Calculated properties

1. rutile SnO2 (P4_2/mnm), Mg-for-Sn substitution (Mg(Sn)): HSE06 hybrid DFT (remark: the host's gap may be too narrow) (-/2-) CTL above the VBM 1.25 eV, (-/2-) CTL below the CBM 1.61 eV
2. beta-Si3N4 (P63/m), C on Si's site next to interstitial H, net spin 0 μB at charge +1 and 1 μB at charge 0: r2SCAN meta-GGA (remark: one charge is never the lowest (negative U); this method missed its lab check) (+/0) CTL above the VBM 2.29 eV, (+/0) CTL below the CBM 2.70 eV
3. fluorite CaF2, W interstitial (W(i)): HSE06 hybrid DFT (remark: a lower state may be missing; spin-orbit coupling matters here, and is left out; less sure for a partly filled d or f shell; the host's gap may be too narrow; this method missed its lab check) (+/0) CTL above the VBM 7.68 eV, (+/0) CTL below the CBM 1.77 eV
4. an extra Zn atom in amorphous LaAlO3, mean over cells' lowest sites: r2SCAN+rVV10 on r2SCAN geometries (remark: not checked against measurements; a learned potential made the glass) (2+/0) CTL above the VBM 2.94 eV
5. free-standing 1T-SnSe2 monolayer with an Sn interstitial inside the layer: r2SCAN+rVV10 with spin–orbit coupling (remark: depends on the cell's size; the same atoms are lower as another defect; such values missed their lab check) (+/0) CTL above the VBM 0.67 eV, (+/0) CTL below the CBM 0.40 eV, position of the +1/0 defect transition level relative to E_vac -5.62 eV
6. potassium adatom on a single layer of InSe in vacuum, with no substrate: HSE06 hybrid DFT (remark: a shallow level, mostly set by the cell's size; depends on the cell's size; such values missed their lab check) (+/0) CTL above the VBM 1.91 eV, (+/0) CTL below the CBM 0.36 eV, position of the +1/0 defect transition level relative to E_vac -4.52 eV
7. Ag on Pd's site beside a vacancy of Se in free-standing monolayer PdSe2 (pentagonal): rev-vdW-DF2 (remark: such values missed their lab check) (+/0) CTL above the VBM -0.17 eV, (+/0) CTL below the CBM 1.56 eV, position of the +1/0 defect transition level relative to E_vac -5.77 eV, (0/-) CTL above the VBM 0.89 eV, (0/-) CTL below the CBM 0.50 eV, position of the 0/-1 defect transition level relative to E_vac -4.71 eV
8. scandium adatom on free-standing monolayer hexagonal BN: r2SCAN+rVV10 with spin–orbit coupling (remark: such values missed their lab check) (2+/+) CTL above the VBM -1.33 eV, position of the +2/+1 defect transition level relative to E_vac -7.38 eV, (+/0) CTL above the VBM 2.02 eV, position of the +1/0 defect transition level relative to E_vac -4.02 eV